DFT results

## clean TiN(100) surface, one impact of a neutral 25 eV Ar atom, θ = 0°, impact parameters 1.08 Å to the topmost N and 1.12 Å to Ti 0.2 Å below the top, T = 0 K, depth z positive into the slab from the highest host atom, z < 0 above it
r2SCAN molecular dynamics results
remark: one trajectory, not a mean
projectile kinetic energy at 1.2 fs: 25.03 eV
projectile kinetic energy at 7.1 fs: 25.01 eV
projectile kinetic energy at 13 fs: 24.80 eV
projectile kinetic energy at 19 fs: 23.23 eV
projectile kinetic energy at 25.5 fs: 15.89 eV
projectile kinetic energy at 30.4 fs: 6.91 eV

## bare W(110), one impact of a neutral 50 eV Ar atom, incident at 55° from the normal, on a line that passes 1.26 Å from W at the top and 1.01 Å from W at the top, slab at 0 K, depths below the host's highest atom, negative above it
r2SCAN molecular dynamics results
remark: one trajectory, not a mean
projectile kinetic energy at 26.1 fs: 47.55 eV
projectile kinetic energy at 30.4 fs: 43.57 eV
projectile kinetic energy at 40.1 fs: 36.42 eV
projectile kinetic energy at 46.3 fs: 26.65 eV
projectile kinetic energy at 50.8 fs: 32.64 eV
projectile kinetic energy at 65.3 fs: 38.79 eV

## initially clean Si(100)-p(2×2) buckled-dimer surface with F at a coverage of 13.5 × 10¹⁴ cm⁻², one impact of a neutral 15 eV Ar atom, perpendicular incidence, impact site 0.1 Å from the centre of the largest hollow among the top atoms, path missing F (0.5 Å below the top) by 1.44 Å and Si (3.5 Å below the top) by 0.89 Å, slab temperature 0 K, depth origin at the host's highest atom, increasing downward
r2SCAN molecular dynamics results
remark: one trajectory, not a mean
projectile kinetic energy at 289.8 fs: 2.21 eV

## Mo(110) + 0.5 ML O (3-fold hollow, 2×1), one impact of a neutral 50 eV Ar atom, incident at 55° from the normal, on a line that passes 1.28 Å from O 1.1 Å above the top and 1.56 Å from Mo at the top, slab at 0 K, depths below the host's highest atom, negative above it
r2SCAN molecular dynamics results
remark: one trajectory, not a mean
projectile kinetic energy at 0.8 fs: 50.03 eV
projectile kinetic energy at 5 fs: 49.98 eV
projectile kinetic energy at 9.2 fs: 49.67 eV
projectile kinetic energy at 13.4 fs: 47.80 eV
projectile kinetic energy at 17.7 fs: 43.06 eV
projectile kinetic energy at 22.1 fs: 39.39 eV